With PBEsol + Landauer transport, we obtain for Co substituting for Sc at the Σ3 (112)[1-10] symmetric tilt grain boundary in L12 Al3Sc (0.61 solute atoms per nm²) (remark: the same calculation in r2SCAN missed its lab check on pure metals' clean boundaries; may not be converged) a Δγ_GB (specific resistance change from the clean GB) of 0.18 fΩ m², a RA product of 1.91 fΩ m², a mean electron reflection probability of 51.9 % and a Landauer–Büttiker conductance per unit area of 0.2714 ×10¹⁵ S/m². Calculations on Si at the fcc Cu Σ7 (111) twist GB (substituting for Cu, 2.58 solute atoms per nm²) with LAK + Landauer transport (remark: the same calculation in r2SCAN missed its lab check on pure metals' clean boundaries; the solute changed the boundary's structure; may not be converged) yield a Δγ_GB (specific resistance change from the clean GB) of 0.074 fΩ m², a RA product of 0.179 fΩ m², a mean electron reflection probability of 16.6 % and a Landauer–Büttiker conductance per unit area of 0.9293 ×10¹⁵ S/m². Calculations on Zn at the Σ9 symmetric tilt GB in fcc Rh with boundary plane (221) and tilt axis [1-10] (substituting for Rh, 4.62 solute atoms per nm²) with LAK + Landauer transport (remark: the same calculation in r2SCAN missed its lab check on pure metals' clean boundaries; may not be converged) yield a Δγ_GB (specific resistance change from the clean GB) of 0.18 fΩ m², a RA product of 0.577 fΩ m², a mean electron reflection probability of 56.8 % and a Landauer–Büttiker conductance per unit area of 0.9838 ×10¹⁵ S/m². With PBEsol + Landauer transport, we obtain for the Cu_Ni substitutional defect at the (111) twin boundary of MnP-type NiSi (0.88 solute atoms per nm²) (remark: the same calculation in r2SCAN missed its lab check on pure metals' clean boundaries; may not be converged) a Δγ_GB (specific resistance change from the clean GB) of -0.020 fΩ m², a RA product of 1.45 fΩ m², a mean electron reflection probability of 47.4 % and a Landauer–Büttiker conductance per unit area of 0.3266 ×10¹⁵ S/m². Calculations on Al at the Σ9 (114)[1-10] symmetric tilt grain boundary in fcc Ir (substituting for Ir, 0.8 solute atoms per nm²) with PBEsol + spin-orbit coupling + Landauer transport (remark: the same calculation in r2SCAN missed its lab check on pure metals' clean boundaries; a lower structure may exist; may not be converged) yield a Δγ_GB (specific resistance change from the clean GB) of 0.028 fΩ m², a RA product of 0.612 fΩ m², a mean electron reflection probability of 54.3 % and a Landauer–Büttiker conductance per unit area of 0.8877 ×10¹⁵ S/m². Calculations on H solute at the Σ9 (114)[1-10] STGB in bcc W (interstitial, 1.17 solute atoms per nm²) with r2SCAN + Landauer transport (remark: this method missed its lab check on pure metals' clean boundaries; may not be converged) yield a Δγ_GB (specific resistance change from the clean GB) of -0.020 fΩ m², a RA product of 1.30 fΩ m², a mean electron reflection probability of 53.1 % and a Landauer–Büttiker conductance per unit area of 0.4075 ×10¹⁵ S/m². With PBEsol + Landauer transport, we obtain for a symmetric Σ5 [001] tilt grain boundary on the (210) plane of CsCl-type NiAl containing Mn in place of Al (1.36 solute atoms per nm²) (remark: the same calculation in r2SCAN missed its lab check on pure metals' clean boundaries; what a magnetic solute adds depends strongly on the functional; may not be converged) a Δγ_GB (specific resistance change from the clean GB) of 0.052 fΩ m², a RA product of 0.835 fΩ m², a mean electron reflection probability of 46.1 % and a Landauer–Büttiker conductance per unit area of 0.5518 ×10¹⁵ S/m². Calculations on Mg impurity at the hcp Ru (20-21)[1-210] symmetric tilt GB (substituting for Ru, 1.39 solute atoms per nm²) with LAK + Landauer transport (remark: the same calculation in r2SCAN missed its lab check on pure metals' clean boundaries; may not be converged) yield a Δγ_GB (specific resistance change from the clean GB) of 0.1 fΩ m², a RA product of 0.566 fΩ m², a mean electron reflection probability of 46.0 % and a Landauer–Büttiker conductance per unit area of 0.8123 ×10¹⁵ S/m². Calculations on H interstitial at the asymmetric Σ75 (3 -4 0)/(2 -11 10) grain boundary in bcc Mo (52.2°) (site ranked 190 of 210 from the most stable by a learned potential, 0.67 solute atoms per nm²) with PBEsol + Landauer transport (remark: the same calculation in r2SCAN missed its lab check on pure metals' clean boundaries) yield a Δγ_GB (specific resistance change from the clean GB) of 0.002 fΩ m², a RA product of 0.909 fΩ m², an average electron reflection coefficient, incident from the (3 -4 0) grain of 52.8 %, an average electron reflection coefficient, incident from the (2 -11 10) grain of 52.1 % and a Landauer–Büttiker conductance per unit area of 0.5777 ×10¹⁵ S/m². Calculations on Mn-for-Ti substitution at the (131) twin boundary of C54-TiSi2 (2.74 solute atoms per nm², with a the shortest axis and c the longest) with PBEsol + Landauer transport (remark: the same calculation in r2SCAN missed its lab check on pure metals' clean boundaries; the functionals differ widely on the added resistance; what a magnetic solute adds depends strongly on the functional; the functionals differ on the solute's moment; may not be converged; its magnetic state is unsure) yield a Δγ_GB (specific resistance change from the clean GB) of 0.45 fΩ m², a RA product of 2.37 fΩ m², a mean electron reflection probability of 59.6 % and a Landauer–Büttiker conductance per unit area of 0.2515 ×10¹⁵ S/m². With PBEsol + Landauer transport, we obtain for Sn substituting for Cu at the (112)[1-10] symmetric tilt grain boundary in θ-CuAl2 (1.21 solute atoms per nm²) (remark: the same calculation in r2SCAN missed its lab check on pure metals' clean boundaries; may include another fault beside the boundary; a lower structure may exist; may not be converged) a Δγ_GB (specific resistance change from the clean GB) of 0.057 fΩ m², a RA product of 0.573 fΩ m², a mean electron reflection probability of 37.1 % and a Landauer–Büttiker conductance per unit area of 0.6467 ×10¹⁵ S/m². Calculations on Al substituting for Si at the Σ3 (112)[1-10] symmetric tilt grain boundary of fluorite CoSi2 (2.89 solute atoms per nm²) with LAK + Landauer transport (remark: the same calculation in r2SCAN missed its lab check on pure metals' clean boundaries; may not be converged) yield a Δγ_GB (specific resistance change from the clean GB) of 0.18 fΩ m², a RA product of 1.98 fΩ m², a mean electron reflection probability of 61.5 % and a Landauer–Büttiker conductance per unit area of 0.3108 ×10¹⁵ S/m². With LAK + Landauer transport, we obtain for a symmetric Σ5 [001] tilt grain boundary on the (210) plane of CsCl-type RuAl containing Cu in place of Ru (2.51 solute atoms per nm²) (remark: the same calculation in r2SCAN missed its lab check on pure metals' clean boundaries; the solute hardly binds there; the solute's site lies off the boundary plane; may not be converged) a Δγ_GB (specific resistance change from the clean GB) of 0.080 fΩ m², a RA product of 2.03 fΩ m², a mean electron reflection probability of 73.0 % and a Landauer–Büttiker conductance per unit area of 0.3598 ×10¹⁵ S/m².